DFT results

When TaVO$_5$ (P4/nmm, No. 129) is calculated with r²SCAN, the formation enthalpy is -2.81 eV/atom.
When TbTh$_2$Al$_6$ (P6/mmm, No. 191) is calculated with r²SCAN, the formation enthalpy is -0.51 eV/atom.
We ran r²SCAN on Zr5Ga2Si (I4/mcm) and found that its formation enthalpy is -0.68 eV/atom.
We ran r²SCAN on NpPd$_2$Ge$_2$ (I4/mmm, No. 139) and found that its formation enthalpy is -0.71 eV/atom.
We ran LDA on Ir$_3$B$_2$ (I4/mmm, No. 139) and found that its formation enthalpy is -0.10 eV/atom.
When CsTaSe$_3$ (P6$_3$/mmc, No. 194) is calculated with PBE, the formation enthalpy is -0.99 eV/atom.
We ran r2SCAN+rVV10 on PbFCl-type CaBrF (P4/nmm, No. 129) and found that its formation enthalpy is -3.33 eV/atom.
When LaThNi$_4$ (P4/nmm, No. 129) is calculated with r²SCAN, the formation enthalpy is -0.31 eV/atom.